{"compound": "hexagonal La2AgSi3", "space_group": "#187", "method": "MACE-MPA-0 (machine-learned potential)", "K0 [GPa]": 75}
{"compound": "rhombohedral BaSrLa2CoTe2O12", "space_group": "#146", "method": "PBEsol", "net magnetic moment μ [μB/atom]": 0.16}
{"compound": "Cd2SPo", "space_group": "I-42d", "method": "HSE06", "lattice constant a [Å]": 6.329, "lattice parameter c [Å]": 12.51, "D_calc [g/cm^3]": 6.173, "mean NN distance [Å]": 2.657, "shortest interatomic distance d_min [Å]": 2.574}
{"compound": "monoclinic Sc6Bi2SbSe3", "space_group": "#12", "method": "PBEsol", "longitudinal wave speed cL in a polycrystal [km/s]": 4.596, "shear sound speed (polycrystalline) [km/s]": 2.622, "Debye temperature ΘD from the average sound velocity [K]": 307.6}
{"compound": "tetragonal Ta2W3", "space_group": "#123", "system": "(101) surface, 12.5 Å film", "method": "optB88-vdW", "electronic DOS in a window of about ±0.2 eV centered on the Fermi energy [states/eV per atom]": 0.787}
{"compound": "rhombohedral PbSnSSe", "space_group": "#160", "system": "(11-20) surface, 6.3 Å film", "method": "r2SCAN", "remark": "doubtful: the cells may differ in a second way, such as a distortion that only some of them made, so their differences needn't come from the stated change", "surface energy per unit area [J/m²]": 0.40}
{"compound": "tetragonal ThIrSi3", "space_group": "#107", "system": "(100) surface, 6.4 Å film", "method": "r²SCAN+D3(BJ)-ATM+SOC", "work function [eV]": 4.10}
{"compound": "monoclinic La3Co2Ni4", "space_group": "#12", "system": "(010) surface, 4.0 Å film", "method": "PBEsol", "surface energy per unit area [J/m²]": 1.36}